DFT results

[r2SCAN] low-density a-InGaZnO4 (ρ = 5.24 g/cm³), 24 In atoms, non-defective cell, melt-quench realization 4 (remark: such values missed their lab check, which had only other elements; a learned potential made the glass): mean absolute ¹¹⁵In quadrupolar coupling constant C_Q over all sites = 221 MHz, mean absolute ¹¹⁵In C_Q of the 18 InO5 sites = 211 MHz, mean absolute ¹¹⁵In C_Q of the 4 InO6 sites = 221 MHz
[r2SCAN] amorphous indium-zinc oxide (1:3 In:Zn), In atom (bonded to 6 O at 2.12 to 2.30 Å) (the lower in coupling of 2 such), non-defective cell, melt-quench realization 3 (remark: such values missed their lab check, which had only other elements; a learned potential made the glass): C_Q(¹¹⁵In) = -73 MHz, asymmetry parameter of the nuclear quadrupole interaction = 0.34
[RPBE//r2SCAN+rVV10] hydroxylated monoclinic HfO2(001), with 7.6 bridging OH per nm², reaction O-H* + AlMe3 → O-AlMe2* + CH4 (first ligand exchange), in-plane supercell area of 1.06 nm² (remark: not checked against measurements): adsorption energy prior to reaction (negative values indicate binding) = -0.25 eV, reaction energy from separated reactants to separated products = -1.86 eV, ΔE from infinitely separated reactants to infinitely separated products for the best of the sites tested = -2.04 eV, energy of reaction with all products still adsorbed, relative to the isolated reactants = -1.71 eV, desorption energy of the gas-phase product = -0.15 eV
[transition-state theory on ωB97M-V//r2SCAN+rVV10] β-Si3N4(0001) with surface group densities of 6.0 nm⁻² (OH) and 6.0 nm⁻² (NH), reaction O-H* + Ru(EtCp)2 → O-Ru(EtCp)* + EtCpH (Ru(EtCp)2 = bis(ethylcyclopentadienyl)ruthenium) at a full inhibitor layer of (dimethylamino)trimethylsilane (bound by SiMe3(NMe2) + H* → SiC3H9* + C2H7N; 2.0 per nm²), 1.50 nm² supercell, gas pressure 10 Pa (remark: not checked against measurements; an unconfirmed saddle; the slab has a lower form; with estimated vibrations): Arrhenius parameter Ea for the rate constant from the adsorbed state at 250 °C = 3.58 eV, lg(k/s⁻¹) for the reaction starting from the adsorbed state, 250 °C = -21.4, log10 of the back-reaction rate constant in s⁻¹ at 250 °C = 10.3, log10 of the probability of reaction per gas-surface collision at 250 °C = -33.6